Relaxed structures from a DFT study of interstitial Ga near the interface of amorphous Al2O3 on amorphous InGaZn4O7

They can include metastable forms and reference structures, such as a clean host or a free molecule. Learned potentials proposed many of the starting structures, and made any amorphous part.

A periodic cell (Al52Ga12In11O155Zn44, charge +3), relaxed in r2SCAN:
274
Lattice="11 0 0 0 11 0 0 0 25.5228" pbc="T T T"
O 2.193 0.3 0.036
Al 3.63 1.338 0.04
Zn 3.581 4.348 0.066
Zn 0.563 1.313 0.19
O 5.528 3.878 0.166
Zn 2.363 6.865 0.236
O 8.574 7.748 0.208
Al 10.687 4.578 0.352
Zn 10.546 7.894 0.442
Zn 5.104 8.647 0.388
Ga 6.659 0.497 0.508
In 7.561 5.827 0.646
O 7.011 9.725 0.607
O 3.213 8.789 0.778
Zn 8.631 2.326 1.39
O 3.004 5.584 1.453
O 6.031 7.203 1.451
O 3.966 1.89 1.697
O 10.43 1.569 1.838
O 6.89 1.37 2.12
O 7.773 4.005 2.055
O 0.83 7.621 2.127
O 10.846 4.482 2.153
In 7.744 8.461 2.156
In 5.729 3.2 2.25
Zn 4.467 6.531 2.372
Zn 1.343 5.739 2.543
Zn 2.345 8.864 2.578
O 8.726 6.64 2.652
Zn 10.662 10.91 2.779
Ga 3.057 0.961 3.01
O 9.522 9.375 3.046
O 1.669 10.682 3.014
Zn 0.342 2.793 3.164
O 4.914 4.89 3.31
Zn 10.457 7.665 3.526
In 8.955 4.817 3.632
O 3.793 7.912 3.626
O 6.952 9.575 3.729
Zn 6.337 0.618 3.83
O 2.167 2.412 3.835
O 4.398 10.988 3.825
O 5.479 2.504 4.383
O 1.945 5.479 4.437
Zn 5.206 9.021 4.418
In 3.449 3.876 4.589
O 10.218 3.397 4.726
Ga 8.668 10.012 4.685
O 10.312 0.182 4.829
Zn 5.784 5.782 4.807
O 0.991 8.44 4.875
Zn 1.136 10.404 4.996
O 9.956 6.384 5.126
Zn 2.64 7.288 5.084
O 7.586 5.012 5.282
O 7.676 0.462 5.38
O 6.408 7.386 5.62
Zn 4.274 0.591 5.667
In 0.386 4.865 5.752
Zn 9.436 1.596 5.918
Ga 8.185 6.861 5.942
O 8.939 8.711 6.011
In 6.451 3.26 6.138
O 4.634 4.703 6.053
O 2.423 0.222 6.215
O 4.959 9.75 6.243
In 10.864 8.056 6.593
O 1.797 3.588 6.689
Zn 1.467 1.674 6.93
O 3.304 7.648 6.876
Zn 6.588 10.801 6.853
O 5.378 1.469 7.038
O 8.226 2.535 7.15
Zn 5.348 8.07 7.181
Zn 2.95 9.597 7.356
O 0.562 6.207 7.459
O 10.704 1.438 7.625
O 8.619 6.807 7.826
O 0.966 9.27 7.837
Zn 4.597 5.114 7.923
O 6.172 4.03 8.172
Zn 2.267 6.856 8.272
O 6.747 9.688 8.417
Zn 4.2 1.267 8.546
Zn 9.716 2.886 8.543
Ga 1.937 3.826 8.533
O 5.583 6.744 8.613
Zn 0.122 10.813 8.614
Zn 7.001 2.378 8.737
Zn 7.224 5.575 8.769
O 2.537 2.124 8.947
Zn 10.211 5.739 8.91
In 8.307 8.52 9.023
O 3.913 10.316 8.998
O 3.084 5.112 9.166
O 0.335 4.003 9.4
O 8.726 4.532 9.395
O 9.51 10.122 9.683
O 5.693 1.47 9.907
Zn 5.718 10.428 9.93
O 2.731 7.631 10.007
O 8.565 2.067 10.069
O 10.611 7.084 10.273
Zn 4.843 7.244 10.252
O 1.137 10.995 10.32
Ga 8.565 0.38 10.732
O 7.555 7.44 10.668
In 2.833 9.686 10.696
In 2.139 1.719 11.019
Ga 8.396 3.708 11.106
Ga 1.242 7.224 11.063
O 6.571 3.946 11.347
Zn 0.368 4.42 11.348
Zn 3.416 4.993 11.261
Zn 10.785 9.936 11.348
Ga 5.435 2.47 11.418
O 7.115 10.479 11.39
O 4.8 8.758 11.516
O 3.722 3.143 11.587
Zn 9.149 6.939 11.69
O 3.536 0.327 11.799
O 9.588 4.953 11.873
O 4.851 6.137 12.047
Zn 6.841 8.664 11.975
O 1.278 8.804 11.998
O 0.684 2.686 12.148
O 1.727 5.732 12.088
O 9.684 0.406 12.236
O 9.51 8.716 12.615
Zn 6.508 5.31 12.766
O 8.418 2.656 12.871
Ga 4.588 7.686 13.071
O 5.655 1.618 13.153
Ga 10.164 2.085 13.16
Zn 8.533 10.209 13.306
Al 4.134 0.53 13.416
O 7.996 6.308 13.576
Zn 0.129 8.564 13.665
Zn 9.619 5.298 13.835
O 2.986 7.527 13.924
O 6.198 8.234 13.957
Ga 7.1 2.481 14.144
Zn 4.301 3.242 14.071
Al 1.954 6.004 14.057
Zn 1.574 2.646 14.179
O 2.711 4.389 14.218
O 0.2 6.677 14.199
O 3.188 1.627 14.297
O 6.166 4.109 14.32
O 4.216 9.955 14.318
O 0.184 1.216 14.359
O 10.48 3.724 14.396
O 7.252 10.554 14.629
O 1.244 9.654 14.814
Al 7.532 7.337 14.969
Al 2.838 8.961 15.015
Al 5.757 9.798 15.262
Al 0.347 0.011 15.551
O 7.769 1.881 15.765
O 9.012 7.86 15.796
O 1.764 5.963 15.945
O 9.682 10.426 15.905
Al 8.092 0.188 16.047
O 4.293 5.695 15.986
Al 0.161 6.719 16.046
O 4.588 3.245 16.138
Al 10.751 3.778 16.122
Al 2.941 4.415 16.149
Al 5.865 4.792 16.06
O 1.476 3.226 16.24
O 6.737 6.397 16.177
O 5.349 0.168 16.516
O 10.08 5.427 16.561
O 3.16 8.414 16.619
O 6.346 8.874 16.637
O 7.388 4.179 16.95
O 0.318 8.2 17.036
Al 9.71 8.969 16.961
O 0.869 0.534 17.056
Al 4.836 1.788 17.109
O 9.821 2.882 17.24
Al 3.518 6.458 17.445
Al 1.609 1.979 17.539
Al 7.949 2.566 17.542
Al 8.567 5.342 17.567
Al 6.404 7.435 17.777
O 7.713 10.976 17.751
O 3.282 1.516 17.919
O 3.043 4.704 17.922
Al 1.891 8.635 17.884
Al 6.059 10.231 17.985
O 6.164 2.348 18.193
O 5.034 6.496 18.426
O 7.787 6.599 18.529
O 2.406 7.161 18.626
O 9.483 9.432 18.656
O 2.214 10.047 18.836
O 1.08 2.926 18.918
O 5.934 8.788 19.036
O 8.774 1.889 19.085
Al 10.194 3.056 19.124
O 9.161 4.56 19.105
O 5.094 0.132 19.313
Al 8.945 0.133 19.27
Al 3.329 0.347 19.264
Al 2.501 4.169 19.497
Al 5.739 3.088 19.728
O 3.935 3.088 20.098
O 6.46 4.682 20.055
O 1.124 5.274 20.072
Al 5.191 5.913 20.096
O 0.726 8.405 20.098
Al 9.994 8.498 20.059
Al 8.173 5.616 20.166
O 10.668 0.251 20.263
Al 2.015 6.936 20.343
Al 1.177 10.142 20.427
O 9.315 6.993 20.458
O 3.562 5.565 20.634
Al 5.027 8.632 20.566
O 7.748 10.779 20.561
O 2.442 0.426 20.796
Al 6.107 0.336 20.881
O 10.528 3.018 20.954
O 3.294 8.325 20.965
O 5.903 2.061 21.149
O 5.856 7.154 21.184
Al 0.565 4.352 21.439
O 9.526 9.178 21.646
Al 10.741 1.417 21.686
O 5.284 9.972 21.656
Al 4.252 2.623 21.855
O 8.375 5.541 22.031
O 2.184 3.755 22.062
O 1.821 6.627 22.143
Al 9.022 7.293 22.192
Al 8.4 10.465 22.238
O 0.956 10.048 22.352
O 9.226 1.112 22.522
Al 3.285 5.331 22.52
Al 2.353 0.308 22.588
Al 2.96 8.075 22.741
O 3.964 1.138 22.781
O 4.714 4.082 22.81
O 6.829 0.314 22.989
O 1.063 1.598 22.957
O 10.79 4.801 22.983
O 7.632 7.933 23.017
Al 5.97 7.224 23.09
O 4.203 6.838 23.159
Al 8.955 4.572 23.348
O 10.423 7.485 23.288
O 7.553 3.374 23.4
Al 10.618 9.304 23.384
Al 5.07 10.556 23.393
Al 7.894 1.653 23.545
O 3.255 9.842 23.5
Al 0.798 6.351 23.657
Al 1.641 3.253 23.787
O 8.965 9.938 23.906
Al 6.041 4.213 23.994
O 2.295 5.098 24.113
O 5.762 8.868 24.107
O 6.524 5.88 24.216
O 1.92 7.87 24.214
Al 7.711 8.877 24.573
O 3.024 2.721 24.756
Al 2.124 9.556 25.027
O 5.058 0.4 25.098
O 0.402 3.152 25.128
O 9.077 4.734 25.134
O 0.3 9.546 25.099
O 8.026 1.47 25.274
O 0.366 6.141 25.445

A periodic cell (Al52Ga12In11O155Zn44, net moment 1 μB), relaxed in r2SCAN:
274
Lattice="11 0 0 0 11 0 0 0 25.5228" pbc="T T T"
Al 3.593 1.361 0.028
Zn 3.54 4.392 0.07
Zn 0.522 1.339 0.194
O 5.484 3.878 0.169
O 8.545 7.761 0.173
Al 10.646 4.586 0.365
Zn 2.206 6.971 0.398
Zn 5.064 8.642 0.394
Ga 6.616 0.498 0.518
Zn 10.487 7.908 0.495
O 6.98 9.73 0.582
In 7.536 5.81 0.68
O 3.184 8.857 0.79
Zn 8.592 2.296 1.437
O 2.963 5.6 1.447
O 5.975 7.202 1.426
O 3.922 1.869 1.688
O 10.397 1.544 1.811
O 6.846 1.356 2.122
O 7.727 3.967 2.054
O 0.865 7.586 2.099
In 7.724 8.434 2.121
O 10.826 4.46 2.15
In 5.677 3.182 2.273
Zn 4.445 6.499 2.392
O 8.637 6.564 2.543
Zn 1.337 5.67 2.605
Zn 2.367 8.871 2.63
Zn 10.684 10.867 2.726
O 9.542 9.319 2.928
Ga 3.041 0.941 3.035
O 1.657 10.659 2.994
Zn 0.31 2.746 3.168
O 4.841 4.85 3.318
Zn 10.491 7.663 3.544
In 8.926 4.786 3.627
O 3.782 7.891 3.627
O 6.957 9.601 3.634
O 2.132 2.385 3.821
O 4.384 10.956 3.803
Zn 6.302 0.615 3.852
O 5.465 2.481 4.381
Zn 5.265 8.951 4.394
O 1.936 5.438 4.462
Ga 8.66 10.011 4.58
O 10.296 0.147 4.738
O 10.169 3.321 4.707
In 3.41 3.809 4.682
Zn 5.744 5.719 4.809
O 0.94 8.377 4.859
O 9.943 6.304 5.002
Zn 1.075 10.331 5.032
Zn 2.603 7.26 5.084
O 7.685 0.438 5.334
O 7.563 4.985 5.279
O 6.373 7.378 5.469
Zn 4.291 0.493 5.687
Zn 9.431 1.573 5.847
In 0.353 4.791 5.755
O 8.93 8.652 5.798
Ga 8.146 6.861 5.852
O 4.661 4.641 6.088
O 2.43 0.149 6.162
In 6.449 3.221 6.159
O 5.094 9.742 6.178
O 1.853 3.517 6.627
In 10.768 7.962 6.6
O 3.273 7.678 6.841
Zn 1.5 1.607 6.893
Zn 6.674 10.771 6.882
O 5.401 1.427 7.031
O 8.201 2.429 7.129
Zn 5.318 8.089 7.122
O 0.589 6.149 7.418
Zn 2.807 9.55 7.405
O 10.72 1.414 7.544
O 8.745 6.863 7.683
O 0.832 9.333 7.668
Zn 4.674 5.061 7.974
O 6.248 3.989 8.229
Zn 2.329 6.771 8.243
Zn 9.732 2.839 8.447
O 5.652 6.723 8.398
O 6.808 9.664 8.447
Zn 4.224 1.117 8.536
Ga 1.97 3.744 8.487
Zn 0.098 10.819 8.618
Zn 6.976 2.255 8.71
Zn 7.327 5.616 8.686
O 2.577 2.054 8.923
Zn 10.299 5.727 8.918
O 3.849 10.235 8.929
O 3.099 5.039 9.095
In 8.347 8.45 9.091
O 8.815 4.484 9.204
O 0.383 3.93 9.373
O 9.512 10.101 9.635
O 5.684 1.361 9.898
O 8.607 2.038 10.047
O 2.469 7.552 9.957
Zn 5.714 10.201 10.044
Zn 5.538 7.21 10.239
O 10.469 7.085 10.291
O 1.15 10.893 10.289
O 7.568 7.044 10.408
Ga 8.52 0.323 10.681
In 2.861 9.51 10.678
Ga 8.424 3.747 10.885
In 2.181 1.601 10.975
Zn 3.417 5.055 11.124
Ga 1.106 7.158 11.107
O 4.851 8.78 11.194
Zn 0.384 4.262 11.326
Zn 10.734 9.822 11.3
Ga 5.453 2.39 11.378
O 7.129 10.444 11.386
O 6.705 3.744 11.477
O 3.752 3.131 11.636
O 4.995 5.98 11.635
O 3.511 0.213 11.82
O 9.592 4.836 11.791
Zn 9.003 6.898 11.781
O 1.247 8.757 12.021
O 0.703 2.516 12.143
O 1.609 5.617 12.085
O 9.645 0.275 12.157
O 9.447 8.659 12.581
Zn 6.409 5.253 12.768
Zn 5.263 7.881 12.82
Ga 10.179 1.765 12.992
Zn 7.921 9.766 13.03
O 5.645 1.564 13.142
O 8.663 2.786 13.286
Al 4.128 0.452 13.42
O 8.027 6.106 13.605
Zn 0.082 8.645 13.641
Zn 4.261 3.222 13.816
Zn 9.435 4.737 13.762
Al 1.45 5.76 14.061
O 2.583 7.311 14.135
O 6.676 8.486 14.115
O 3.196 1.643 14.235
Ga 7.117 2.307 14.185
Zn 1.522 2.559 14.209
O 10.97 6.813 14.191
O 0.237 4.214 14.317
O 3.023 4.694 14.286
Ga 4.189 6.326 14.26
O 4.245 9.873 14.344
O 6.177 3.987 14.37
O 0.034 1.32 14.503
O 7.2 10.864 14.621
O 1.254 9.73 14.819
Al 7.682 7.245 14.939
Al 2.786 8.86 14.964
Al 5.853 9.806 15.242
Al 0.334 0.036 15.597
O 7.864 1.97 15.91
O 9.08 7.831 15.909
Al 8.137 0.257 16.043
Al 10.794 6.842 15.961
O 9.671 10.434 15.973
Al 5.954 4.703 16.079
O 1.338 5.735 16.058
O 4.341 5.778 16.11
O 1.821 3.16 16.16
O 4.656 3.297 16.248
Al 0.251 4.224 16.16
Al 3.121 4.344 16.234
O 6.847 6.339 16.213
O 9.827 5.411 16.415
O 5.283 0.192 16.556
O 3.126 8.328 16.621
O 6.334 8.925 16.713
Al 9.713 9.029 17.027
O 0.856 0.514 17.118
Al 4.709 1.775 17.15
O 7.307 4.111 17.127
O 0.283 8.223 17.07
O 10.654 3.053 17.3
Al 8.464 5.366 17.534
Al 1.389 2.094 17.552
Al 7.684 2.447 17.635
Al 3.51 6.539 17.577
O 7.66 0.075 17.768
Al 6.42 7.502 17.834
O 3.167 1.548 17.936
Al 1.852 8.658 17.852
O 3.071 4.793 17.979
Al 6.01 10.274 17.999
O 6.032 2.287 18.316
O 5.036 6.589 18.499
O 7.758 6.618 18.58
O 2.365 7.231 18.693
O 9.426 9.481 18.699
O 8.925 1.963 18.84
O 2.16 10.032 18.867
O 1.253 2.92 19.143
Al 10.317 3.188 19.065
O 9.176 4.604 19.054
O 5.974 8.85 19.104
Al 8.954 0.21 19.249
O 4.995 0.125 19.343
Al 3.225 0.387 19.254
Al 2.518 4.199 19.558
Al 5.678 3.127 19.808
O 6.447 4.701 20.08
O 1.103 5.327 20.097
Al 5.191 5.948 20.149
Al 9.946 8.532 20.086
O 3.922 3.124 20.154
Al 8.197 5.624 20.157
O 0.669 8.434 20.188
O 10.627 0.295 20.276
Al 1.956 6.994 20.389
O 9.317 7.005 20.473
Al 1.132 10.164 20.457
O 7.737 10.947 20.548
Al 5.003 8.667 20.591
O 3.557 5.588 20.664
O 2.397 0.424 20.825
Al 6.049 0.369 20.862
O 10.459 3.073 20.936
O 3.277 8.349 21.007
O 5.862 2.08 21.205
O 5.833 7.192 21.224
Al 0.545 4.367 21.439
O 9.432 9.214 21.637
Al 10.707 1.479 21.68
O 5.287 10.001 21.677
Al 4.191 2.643 21.901
O 8.359 5.551 22.024
O 2.17 3.777 22.062
O 1.807 6.654 22.173
Al 8.994 7.31 22.202
Al 8.371 10.535 22.236
O 0.887 10.095 22.392
O 9.204 1.169 22.541
Al 3.257 5.351 22.545
Al 2.299 0.33 22.619
O 3.915 1.148 22.803
O 4.684 4.102 22.833
Al 2.952 8.08 22.785
O 1.025 1.652 22.939
O 6.814 0.331 23.018
O 10.767 4.818 22.979
O 7.609 7.932 23.04
Al 5.947 7.234 23.121
O 4.184 6.836 23.188
O 10.411 7.516 23.268
O 7.518 3.395 23.4
Al 8.929 4.587 23.352
Al 10.58 9.326 23.422
Al 5.043 10.568 23.406
O 3.223 9.844 23.495
Al 7.862 1.68 23.573
Al 0.782 6.372 23.685
Al 1.606 3.293 23.796
O 8.936 9.971 23.902
Al 6.01 4.225 24.018
O 2.243 5.107 24.112
O 5.72 8.877 24.102
O 6.508 5.884 24.224
O 1.903 7.874 24.253
Al 7.683 8.901 24.571
O 2.997 2.755 24.751
Al 2.09 9.574 25.032
O 5.02 0.414 25.091
O 0.367 3.174 25.122
O 9.045 4.735 25.128
O 0.264 9.544 25.128
O 7.985 1.484 25.289
O 0.297 6.156 25.442
O 2.144 0.338 25.462

A periodic cell (Al52Ga12In11O155Zn44, charge +2, net moment 1 μB), relaxed in r2SCAN:
274
Lattice="11 0 0 0 11 0 0 0 25.5228" pbc="T T T"
Al 3.622 1.34 0.03
Zn 3.564 4.366 0.055
Zn 0.554 1.316 0.196
O 5.51 3.873 0.16
O 8.564 7.75 0.19
Al 10.678 4.57 0.349
Zn 2.29 6.914 0.314
Zn 10.523 7.888 0.444
Zn 5.092 8.634 0.387
Ga 6.643 0.491 0.509
O 7.003 9.72 0.6
In 7.562 5.819 0.661
O 3.203 8.811 0.78
Zn 8.618 2.31 1.399
O 2.992 5.586 1.447
O 6.014 7.2 1.444
O 3.958 1.873 1.689
O 10.419 1.552 1.827
O 7.757 3.985 2.05
O 6.874 1.361 2.116
O 10.844 4.465 2.144
O 0.849 7.603 2.111
In 7.738 8.451 2.151
In 5.71 3.192 2.254
Zn 4.46 6.518 2.378
Zn 1.343 5.704 2.567
O 8.699 6.604 2.591
Zn 2.355 8.867 2.597
Zn 10.662 10.896 2.776
Ga 3.059 0.955 3.019
O 9.528 9.349 3.034
O 1.669 10.678 3.003
Zn 0.334 2.774 3.166
O 4.892 4.874 3.312
Zn 10.481 7.66 3.53
In 8.949 4.804 3.623
O 3.795 7.907 3.629
O 6.959 9.575 3.719
Zn 6.338 0.616 3.837
O 2.159 2.401 3.831
O 4.399 10.974 3.825
O 5.469 2.492 4.388
O 1.938 5.471 4.447
Zn 5.216 9.015 4.423
In 3.433 3.86 4.628
O 10.205 3.373 4.718
Ga 8.671 10.007 4.679
O 10.314 0.169 4.815
Zn 5.781 5.769 4.794
O 0.991 8.44 4.87
Zn 1.141 10.406 4.996
O 9.947 6.378 5.078
Zn 2.633 7.276 5.086
O 7.582 5.004 5.271
O 7.684 0.462 5.371
O 6.408 7.385 5.587
Zn 4.291 0.593 5.669
In 0.368 4.852 5.76
Zn 9.443 1.605 5.9
Ga 8.187 6.853 5.925
O 8.936 8.707 6.008
In 6.456 3.26 6.141
O 4.648 4.705 6.061
O 2.437 0.22 6.206
O 4.987 9.748 6.254
In 10.868 8.074 6.602
O 1.831 3.587 6.676
Zn 1.478 1.676 6.92
O 3.307 7.648 6.871
Zn 6.61 10.81 6.865
O 5.391 1.472 7.044
O 8.23 2.531 7.149
Zn 5.331 8.036 7.145
O 0.565 6.217 7.448
Zn 2.969 9.603 7.358
O 10.715 1.44 7.612
O 8.614 6.785 7.803
O 0.994 9.277 7.844
Zn 4.606 5.111 7.933
O 6.18 4.028 8.187
Zn 2.264 6.865 8.271
Zn 4.211 1.265 8.549
Zn 9.723 2.895 8.526
Ga 1.95 3.829 8.525
O 6.806 9.767 8.463
O 5.589 6.756 8.604
Zn 0.137 10.82 8.612
Zn 7.006 2.367 8.734
Zn 7.232 5.579 8.768
Zn 10.219 5.739 8.895
O 2.559 2.136 8.961
In 8.332 8.52 8.986
O 3.929 10.319 9.004
O 3.091 5.118 9.175
O 0.348 4.001 9.396
O 8.737 4.536 9.397
O 9.537 10.118 9.691
O 5.698 1.472 9.924
O 2.743 7.639 10.01
Zn 5.731 10.437 9.955
O 8.574 2.071 10.065
Zn 4.834 7.254 10.239
O 1.146 0.009 10.326
O 10.63 7.077 10.268
O 7.572 7.435 10.643
Ga 8.581 0.379 10.711
In 2.834 9.699 10.691
In 2.148 1.734 11.023
Ga 8.407 3.713 11.1
Ga 1.255 7.226 11.066
Zn 3.424 5 11.249
Zn 0.378 4.427 11.338
Zn 10.793 9.938 11.347
Ga 5.447 2.477 11.426
O 6.583 3.95 11.355
O 7.143 10.492 11.438
O 4.814 8.769 11.515
O 3.739 3.157 11.637
Zn 9.166 6.949 11.669
O 3.538 0.334 11.809
O 9.598 4.959 11.874
Zn 6.849 8.648 11.941
O 4.859 6.145 12.048
O 1.283 8.807 12.003
O 1.737 5.739 12.103
O 9.697 0.416 12.228
O 0.696 2.698 12.165
O 9.503 8.718 12.62
Zn 6.517 5.318 12.762
O 8.423 2.662 12.879
Ga 4.596 7.694 13.067
O 5.66 1.619 13.166
Ga 10.168 2.084 13.154
Zn 8.49 10.23 13.252
Al 4.135 0.538 13.425
O 7.999 6.31 13.583
Zn 0.119 8.571 13.664
Zn 9.627 5.308 13.827
O 2.995 7.533 13.927
Zn 4.297 3.254 14.04
O 6.197 8.238 13.968
Ga 7.104 2.487 14.147
Al 1.961 6.013 14.058
Zn 1.573 2.652 14.175
O 2.71 4.396 14.232
O 0.209 6.684 14.215
O 3.188 1.633 14.311
O 6.168 4.114 14.32
O 4.215 9.962 14.321
O 0.176 1.229 14.375
O 10.483 3.736 14.402
O 7.257 10.55 14.636
O 1.242 9.658 14.817
Al 7.533 7.341 14.968
Al 2.839 8.968 15.011
Al 5.76 9.792 15.256
Al 0.348 0.015 15.555
O 7.77 1.88 15.77
O 9.004 7.863 15.81
O 9.689 10.432 15.925
Al 8.097 0.186 16.046
O 4.3 5.697 15.989
O 1.782 5.978 15.96
O 4.588 3.247 16.134
Al 10.752 3.783 16.123
Al 2.952 4.41 16.149
Al 5.867 4.793 16.053
Al 0.173 6.72 16.056
O 1.476 3.233 16.246
O 6.745 6.397 16.183
O 5.345 0.168 16.517
O 10.089 5.433 16.576
O 3.159 8.422 16.619
O 6.333 8.873 16.642
O 7.39 4.18 16.948
O 0.319 8.203 17.043
Al 9.711 8.971 16.965
O 0.878 0.535 17.059
Al 4.834 1.789 17.1
O 9.823 2.884 17.241
Al 3.505 6.458 17.436
Al 1.61 1.984 17.539
Al 7.948 2.567 17.538
Al 8.563 5.35 17.563
Al 6.397 7.436 17.776
O 7.71 10.97 17.75
O 3.283 1.519 17.92
O 3.045 4.701 17.925
Al 1.893 8.641 17.881
Al 6.053 10.23 17.983
O 6.162 2.347 18.189
O 5.024 6.503 18.425
O 7.778 6.599 18.535
O 2.401 7.165 18.624
O 9.48 9.43 18.661
O 2.214 10.048 18.84
O 1.078 2.925 18.922
O 5.934 8.79 19.038
O 8.771 1.887 19.08
Al 10.189 3.056 19.119
O 9.153 4.559 19.102
O 5.091 0.132 19.315
Al 8.939 0.13 19.266
Al 3.328 0.35 19.265
Al 2.5 4.171 19.501
Al 5.734 3.084 19.723
O 6.453 4.678 20.049
O 3.933 3.082 20.096
O 1.116 5.278 20.068
Al 5.184 5.911 20.089
O 0.724 8.407 20.103
Al 9.993 8.495 20.061
Al 8.166 5.616 20.164
O 10.664 0.252 20.261
Al 2.011 6.939 20.341
Al 1.173 10.143 20.429
O 9.317 6.988 20.458
O 3.556 5.559 20.628
Al 5.024 8.627 20.565
O 7.745 10.778 20.559
O 2.439 0.425 20.796
Al 6.104 0.333 20.884
O 10.518 3.019 20.948
O 3.293 8.319 20.965
O 5.902 2.059 21.146
O 5.853 7.147 21.178
Al 0.555 4.354 21.433
O 9.522 9.177 21.643
Al 10.734 1.42 21.683
O 5.28 9.967 21.654
Al 4.251 2.619 21.852
O 2.176 3.753 22.045
O 8.364 5.54 22.027
O 1.818 6.628 22.14
Al 9.02 7.29 22.192
Al 8.397 10.463 22.235
O 0.947 10.052 22.354
O 9.22 1.113 22.52
Al 3.278 5.325 22.515
Al 2.345 0.309 22.59
Al 2.961 8.065 22.745
O 3.96 1.134 22.775
O 4.709 4.079 22.804
O 1.058 1.602 22.945
O 6.823 0.31 22.981
O 10.778 4.803 22.973
O 7.625 7.936 23.007
Al 5.968 7.215 23.088
O 4.202 6.825 23.15
Al 8.945 4.571 23.346
O 10.425 7.482 23.281
O 7.544 3.371 23.394
Al 10.612 9.299 23.385
Al 5.062 10.547 23.391
Al 7.886 1.651 23.545
O 3.251 9.834 23.49
Al 0.802 6.346 23.661
Al 1.635 3.254 23.779
O 8.959 9.936 23.902
Al 6.033 4.211 23.997
O 2.277 5.086 24.096
O 5.753 8.86 24.102
O 6.527 5.875 24.211
O 1.925 7.858 24.221
Al 7.701 8.876 24.569
O 3.02 2.726 24.747
Al 2.117 9.556 25.019
O 5.048 0.396 25.087
O 0.394 3.15 25.115
O 9.069 4.728 25.128
O 0.294 9.532 25.096
O 8.011 1.464 25.27
O 0.348 6.137 25.439
O 2.18 0.307 25.516
